DFT results

Formula & System & Functional & Remark & Standard-state Gibbs free energy change (25 °C) [kJ mol⁻¹] \\
\hline
aqueous conversion of [Fe(C2H6O2)(H2O)4]³⁺ (octahedral, sextet, ligand bound by 2 alcohol OH, protonated at coordinated alcohol O ×2) to [Fe(C2H6O2)(H2O)5]³⁺ (octahedral, sextet, ligand bound by 1 alcohol OH, protonated at alcohol O and coordinated alcohol O) & balanced by liquid water; ligand, in any protonation state: ethylene glycol & LC-ωPBE-D3(BJ)/SMD//B3LYP-D4 with no outer waters & not checked against measurements & 5.3 \\
aqueous conversion of [HfF2(H2O)6]²⁺ (dodecahedral, singlet) to [HfF2(H2O)5]²⁺ (capped trigonal prismatic, singlet) & liquid water as the balancing species & LC-ωPBE-D3(BJ)/SMD//B3LYP-D4 with no outer waters & not checked against measurements & -0.7 \\
aqueous conversion of [NiCl3(H2O)3]⁻ (octahedral, triplet) to [NiCl3(H2O)]⁻ (tetrahedral, triplet) & liquid water as the balancing species & LC-ωPBE-D3(BJ)/SMD//B3LYP-D4 with no outer waters & not checked against measurements & -1.7 \\
aqueous conversion of [Ge(C4H4O6)(OH)2(H2O)] (trigonal bipyramidal, singlet, ligand bound by 1 alcohol O and 1 carboxyl O, protonated at alcohol O and carboxyl O) to [Ge(C4H5O6)(OH)3] (tetrahedral, singlet, ligand bound by 1 alcohol O, protonated at alcohol O and carboxyl O ×2) & balanced by liquid water; ligand, in any protonation state: L-tartrate & PBE0-D3(BJ)/SMD//B3LYP-D4 with no outer waters & not checked against measurements & 11.4 \\
aqueous conversion of [Ta(HPO4)(OH)3(H2O)2] (distorted octahedral, singlet, ligand bound by 1 phosphoryl O, protonated at phosphoryl O) to [Ta(H2PO4)(OH)4(H2O)] (octahedral, singlet, ligand bound by 1 phosphoryl O, protonated at phosphoryl O ×2) & balanced by liquid water; ligand, in any protonation state: phosphate & r²SCAN-D4/SMD//B3LYP-D4 with no outer waters & not checked against measurements & -3.5 \\
aqueous conversion of [Bi(H3SiO4)(H2O)7]²⁺ (dodecahedral, singlet, ligand bound by 1 O, protonated at O ×3) to [Bi(H3SiO4)(H2O)6]²⁺ (pentagonal bipyramidal, singlet, ligand bound by 1 O, protonated at O ×3) & balanced by liquid water; ligand, in any protonation state: silicate & LC-ωPBE-D3(BJ)/SMD//B3LYP-D4 with no outer waters & not checked against measurements & 0.4 \\
the aqueous conversion of [Cu(C6H6O7)(H2O)3] (octahedral, doublet, ligand bound by 1 alcohol OH and 2 carboxyl O, protonated at carboxyl O and coordinated alcohol O) to [Cu(C6H6O7)(H2O)2] (square pyramidal, doublet, ligand bound by 1 alcohol OH and 2 carboxyl O, protonated at carboxyl O and coordinated alcohol O) & balanced by liquid water; ligand, in any protonation state: citrate & r²SCAN-D4/SMD//B3LYP-D4 with no outer waters & not checked against measurements & -3.4 \\
aqueous conversion of [Pb(C4H4O6)(H2O)] (distorted seesaw, singlet, ligand bound by 1 alcohol OH and 2 carboxyl O, protonated at alcohol O and coordinated alcohol O) to [Pb(C4H4O6)(H2O)2] (square pyramidal, singlet, ligand bound by 1 alcohol OH and 2 carboxyl O, protonated at alcohol O and coordinated alcohol O) & balanced by liquid water; ligand, in any protonation state: L-tartrate & r²SCAN-D4/SMD//B3LYP-D4 with no outer waters & not checked against measurements & 10.1 \\
aqueous conversion of [Fe(C2H8NO)2(OH)2(H2O)2]³⁺ (octahedral, sextet, ligand bound by 2 alcohol OH, protonated at amine N ×2 and coordinated alcohol O ×2) to [Fe(C2H7NO)2(H2O)3]³⁺ (octahedral, sextet, ligand bound by 1 alcohol O, 1 alcohol OH and 1 amine N, protonated at amine N and coordinated alcohol O) & balanced by liquid water; ligand, in any protonation state: ethanolamine & r²SCAN-D4/SMD//B3LYP-D4 with no outer waters & not checked against measurements & 1.5 \\
the aqueous conversion of [Cr(C2H8N2)(H2O)4]³⁺ (octahedral, quartet, ligand bound by 2 amine N) to [Cr(C2H9N2)(OH)(H2O)4]³⁺ (octahedral, quartet, ligand bound by 1 amine N, protonated at amine N) & balanced by liquid water; ligand, in any protonation state: ethylenediamine & PBE0-D3(BJ)/SMD//B3LYP-D4 with no outer waters & not checked against measurements & 2.9 \\
aqueous conversion of [Ni(OH)3(H2O)3]⁻ (distorted octahedral, triplet) to [Ni(OH)3(H2O)2]⁻ (square pyramidal, triplet) & liquid water as the balancing species & PBE0-D3(BJ)/SMD//B3LYP-D4 with no outer waters & not checked against measurements & -6.5 \\
aqueous conversion of [Zn(C3H4N2)(OH)(H2O)3]⁺ (trigonal bipyramidal, singlet, ligand bound by 1 ring N, protonated at ring N) to [Zn(C3H3N2)(H2O)5]⁺ (octahedral, singlet, ligand bound by 1 ring N) & balanced by liquid water; ligand, in any protonation state: imidazole & r²SCAN-D4/SMD//B3LYP-D4 with no outer waters & not checked against measurements & 18.9 \\